Simulation summary

Formula & Space group & Theory & Remark & Highest-frequency Γ mode without LO–TO splitting [cm^-1] \\
\hline
K$_{3}$SeS$_{2}$ & P$\bar{6}$2m & r²SCAN+rVV10 & without LO-TO splitting & 454 \\
NaBC & P6$_{3}$/mmc & r²SCAN+rVV10 & without LO-TO splitting & 1075 \\